At the DFT-HSE06 level, Mg on Hf's site next to Ti on Hf's site in HfO2 [Pca21] (in its lowest form at each charge) (remark: the pair may not be bound; the supercell may bias an open shell's anisotropy; its two charges lie on unlike sites or axes; not checked against measurements) shows a Fermi level above EV at which the stable charge state changes between -2 and -3, for a hydrostatic volume change of -1.5% of 4.300 eV, a Fermi level above EV at which the stable charge state changes between -2 and -3, for a hydrostatic volume change of +1.5% of 4.123 eV, a (-2/-3) charge transition level above the VBM at -2% biaxial strain in the (001) plane of 4.375 eV, a (-2/-3) charge transition level above the VBM at +2% biaxial strain in the (001) plane of 4.112 eV, a (-2/-3) charge transition level above the VBM at -1% strain under uniaxial stress along [100] of 4.196 eV and a (-2/-3) charge transition level above the VBM at +1% strain under uniaxial stress along [100] of 4.216 eV. According to DFT-HSE06, the gallium-lanthanum pair (Ga_Al–La_Al) in alpha-Al2O3 (charge-state-specific ground-state geometry) (remark: its two charges lie on unlike sites or axes; not checked against measurements) has a Fermi level above EV at which the stable charge state changes between 0 and -2, for a hydrostatic volume change of -1.5% of 7.471 eV, a Fermi level above EV at which the stable charge state changes between 0 and -2, for a hydrostatic volume change of +1.5% of 7.199 eV, a (0/-2) charge transition level above the VBM at +2% biaxial strain in the (001) plane of 6.775 eV, a thermodynamic transition level (0/-2) relative to the valence band maximum, uniaxial stress along [100] giving -1% strain, energetically preferred orientation of 7.354 eV and a thermodynamic transition level (0/-2) relative to the valence band maximum, uniaxial stress along [100] giving +1% strain, energetically preferred orientation of 7.209 eV.